Computed values

Within ωB97M-V/SMD//B3LYP-D4, the aqueous cleavage of the Si-Si bond of Si(OSiH3)(SiH3)(OH)-SiH3 (a cluster model of silicon with oxygen) by HF (3 further explicit waters, etchant at 1 mol/L, an alternative to the lowest path found, associative path) (remark: this method missed its lab check) is found to have an overall free-energy barrier ΔG‡ (25 °C, largest climb from the reactants or any earlier minimum) of 72.9 kJ/mol.

Within r2SCAN ΔSCF on HSE06 geometries, a Hf atom (bonded to 6 O at 1.98 to 2.22 Å; 2.3 Å from the defect's centre; 3.7 Å into the amorphous HfO2 from the interface) at an O vacancy (charge +2; 4.1 Å into the amorphous HfO2 from the interface) in a stack of amorphous HfO2 on amorphous Al2O3 (remark: atoms' shifts narrowly missed their lab check; one small model of the interface; the frozen core made Hf's shifts 21% too large in test molecules) is found to have a Hf 4f chemical shift relative to the same atom in the absence of the defect of 0.56 eV.

The reaction O-[C5H13O2Si]* + HfI4 → O-HfI3* + [C5H13O2Si]I at a full inhibitor layer of trimethoxy(propyl)silane (bound by Si(nPr)(OMe)3 + H* → SiC5H13O2* + CH4O; 2.8 per nm²), less one molecule per cell, on amorphous SiO2 with 4.1×10¹⁴ OH/cm² (1.45 nm² cell, gas at 10 Pa) was studied in transition-state theory on ωB97M-V//r2SCAN+rVV10 (remark: not checked against measurements; one patch of a glass that a learned potential made; the slab has a lower form; with estimated vibrations), where its log10 of the first-order rate constant for reaction of the adsorbed species, in s⁻¹, at 250 °C equals -8.0.

The reaction [CH2O3S]H* + RuO4 → [CH2O3S]ORuO2(OH)* at a full inhibitor layer of methanesulfonic acid (bound by MeSO3H → CH3SO3* + ½ H2; 5.4 per nm²) on clean Cu(111) (1.48 nm² cell) was studied in r2SCAN+rVV10 (remark: an unconfirmed saddle; the reference layer relaxed to a lower form), where its Bader charge of the reacting C atom at the transition state equals -0.28 e and its Bader charge of the reacting H atom at the transition state equals 0.50 e.